r2SCAN+rVV10 on rescaled rev-vdW-DF2 geometries gives substitutional B at the Cu site 3.5 Å below the Al-terminated θ-CuAl2(001) surface (remark: the same calculation in rev-vdW-DF2 missed its lab check on pure metals) a substitution energy (B taken from gaseous BH3 minus 3/2 H2, Cu returned to solid Cu) of 0.45 eV.

PBEsol on r2SCAN geometries predicts that Cu at an Ni site in a-Zr61Ni39 (averaged over sites) (remark: not checked against measurements; a learned potential made the glass; only 2 sites gave a value) has a substitution energy (against bulk Cu and bulk Ni) of 0.50 eV.

r2SCAN+rVV10 on rescaled rev-vdW-DF2 geometries predicts that Si-terminated IrSi(011) with one Ir atom 0.6 Å below the surface replaced by Ge (lattice parameters b < a < c, Ge moves off the lattice site on relaxation) (remark: the same calculation in rev-vdW-DF2 missed its lab check on pure metals; metastable, as the impurity lies lower away from the site) has a substitution energy (Ge taken from solid Ge, Ir returned to solid Ir) of 0.83 eV.

rev-vdW-DF2 gives Ag in place of one Ru atom 4.6 Å below the Ru(10-10) surface (remark: this method missed its lab check on pure metals) a substitution energy (Ag taken from solid Ag, Ru returned to solid Ru) of 1.73 eV.

rev-vdW-DF2 gives one silver atom incorporated on the silicon sublattice in the outermost plane of the silicon-terminated (111) face of NiSi2 (remark: this method missed its lab check on pure metals) a substitution energy (Ag taken from solid Ag, Si returned to solid Si) of 0.66 eV and a segregation energy (from the like site 4.6 Å deep, negative if this site is favored) of 0.12 eV.

BEEF-vdW on rescaled rev-vdW-DF2 geometries predicts that Al-terminated Al3Ti(110) with one Ti atom 4.0 Å below the surface replaced by Si (Si does not stay on-site when relaxed) (remark: the same calculation in rev-vdW-DF2 missed its lab check on pure metals) has a substitution energy (Si taken from solid Si, Ti returned to solid Ti) of 2.16 eV.

BEEF-vdW on rescaled rev-vdW-DF2 geometries predicts that the Si-terminated (112) slab of tetragonal WSi2 with W substituted at one Si site 4.4 Å below the surface (remark: the same calculation in rev-vdW-DF2 missed its lab check on pure metals) has a substitution energy (W taken from solid W, Si returned to solid Si) of 2.33 eV.

r2SCAN+rVV10 on rescaled rev-vdW-DF2 geometries predicts that P in place of one Si atom in the top plane of the Mo/Si-terminated tetragonal MoSi2(110) surface (remark: the same calculation in rev-vdW-DF2 missed its lab check on pure metals) has a substitution energy (P taken from gaseous PH3 minus 3/2 H2, Si returned to solid Si) of -0.23 eV and a segregation energy (from the like site 4.5 Å deep, negative if this site is favored) of -0.27 eV.

r2SCAN+rVV10 on rescaled rev-vdW-DF2 geometries gives substitutional Al at the Si site 5.0 Å below the Ni/Si-terminated NiSi(010) surface (lattice constants ordered b < a < c) (remark: the same calculation in rev-vdW-DF2 missed its lab check on pure metals) a substitution energy (Al taken from solid Al, Si returned to solid Si) of 0.00 eV.

RPBE on rescaled rev-vdW-DF2 geometries predicts that Mg-doped Al(111) (one substitutional dopant, site 4.7 Å below the surface) (remark: the same calculation in rev-vdW-DF2 missed its lab check on pure metals) has a substitution energy (Mg taken from solid Mg, Al returned to solid Al) of 0.12 eV.

rev-vdW-DF2 gives a single B_Rh defect on a site 4.5 Å under the stepped (211) surface of Rh (B does not stay on-site when relaxed) (remark: this method missed its lab check on pure metals) a substitution energy (B taken from gaseous BH3 minus 3/2 H2, Rh returned to solid Rh) of 0.15 eV.

BEEF-vdW on rescaled rev-vdW-DF2 geometries predicts that a single F-for-Ti substitution 4.2 Å deep in the Si-terminated C49-TiSi2(021) slab (axes a < c < b, F relaxes off the site) (remark: the same calculation in rev-vdW-DF2 missed its lab check on pure metals; the real surface would probably be partly covered by its own adatoms) has a substitution energy (F taken from gaseous HF minus ½ H2, Ti returned to solid Ti) of 4.77 eV and a segregation energy (from the like site 4.5 Å deep, negative if this site is favored) of 0.49 eV.

r2SCAN+rVV10 on rescaled rev-vdW-DF2 geometries predicts that O in place of one Cu atom 5.4 Å below the Cu(100) surface (O relaxes off the site) (remark: the same calculation in rev-vdW-DF2 missed its lab check on pure metals) has a substitution energy (O taken from gaseous H2O minus H2, Cu returned to solid Cu) of 2.67 eV.

rev-vdW-DF2 gives substitutional F at the Si site 1.9 Å below the Co/Si-terminated CoSi2(110) surface (remark: this method missed its lab check on pure metals; metastable, as the impurity lies over 1 eV lower away from the site) a substitution energy (F taken from gaseous HF minus ½ H2, Si returned to solid Si) of 3.18 eV and a segregation energy (from the like site 3.8 Å deep, negative if this site is favored) of 0.36 eV.

rev-vdW-DF2 predicts that P in place of one Si atom 5.3 Å below the Si-terminated ZrSi2(021) surface (axes c < a < b) (remark: this method missed its lab check on pure metals) has a substitution energy (P taken from gaseous PH3 minus 3/2 H2, Si returned to solid Si) of -0.62 eV.

rev-vdW-DF2 gives substitutional Cu at the Ni site 2.1 Å below the Al/Ni-terminated NiAl(110) surface (remark: this method missed its lab check on pure metals) a substitution energy (Cu taken from solid Cu, Ni returned to ferromagnetic solid Ni) of 0.77 eV and a segregation energy (from the like site 4.2 Å deep, negative if this site is favored) of -0.08 eV.

r2SCAN+rVV10 on rescaled rev-vdW-DF2 geometries gives substitutional N at the Rh site 4.3 Å below the Al/Rh-terminated RhAl(110) surface (N does not stay on-site when relaxed) (remark: the same calculation in rev-vdW-DF2 missed its lab check on pure metals) a substitution energy (N taken from gaseous NH3 minus 3/2 H2, Rh returned to solid Rh) of 4.42 eV.

r2SCAN+rVV10 on rescaled rev-vdW-DF2 geometries predicts that Si-terminated TaSi2(10-12) with one Ta atom 4.2 Å below the surface replaced by N (N does not stay on-site when relaxed) (remark: the same calculation in rev-vdW-DF2 missed its lab check on pure metals) has a substitution energy (N taken from gaseous NH3 minus 3/2 H2, Ta returned to solid Ta) of 5.28 eV.

rev-vdW-DF2 gives a single B_Al defect 5.3 Å beneath the Al-terminated Al3Ta(110) surface (remark: this method missed its lab check on pure metals) a substitution energy (B taken from gaseous BH3 minus 3/2 H2, Al returned to solid Al) of 1.10 eV.

r2SCAN+rVV10 on rescaled rev-vdW-DF2 geometries gives Mg in place of one Mo atom 0.7 Å below the stepped Mo(321) surface (remark: the same calculation in rev-vdW-DF2 missed its lab check on pure metals) a substitution energy (Mg taken from solid Mg, Mo returned to solid Mo) of -0.38 eV and a segregation energy (from the like site 4.0 Å deep, negative if this site is favored) of -1.23 eV.

r2SCAN+rVV10 on rescaled rev-vdW-DF2 geometries gives Sn_Al in IrAl(110) (Al/Ir-terminated, site depth 4.4 Å) (remark: the same calculation in rev-vdW-DF2 missed its lab check on pure metals) a substitution energy (Sn taken from solid α-Sn, Al returned to solid Al) of 3.04 eV.

r2SCAN+rVV10 on rescaled rev-vdW-DF2 geometries predicts that stepped Ir(211) with one Ir atom at a depth of 4.6 Å replaced by Cl (remark: the same calculation in rev-vdW-DF2 missed its lab check on pure metals) has a substitution energy (Cl taken from gaseous HCl minus ½ H2, Ir returned to solid Ir) of 5.16 eV.

rev-vdW-DF2 gives S in place of one Si atom in the top plane of the Si-terminated Mo3Si(110) surface (remark: this method missed its lab check on pure metals) a substitution energy (S taken from gaseous H2S minus H2, Si returned to solid Si) of -1.07 eV and a segregation energy (from the like site 3.2 Å deep, negative if this site is favored) of -3.13 eV.

RPBE on r2SCAN geometries gives Ru on Ta's site in amorphous Ru50Ta50 (mean over sites) (remark: not checked against measurements; a learned potential made the glass; only 2 sites gave a value) a substitution energy (against bulk Ru and bulk Ta) of 0.26 eV.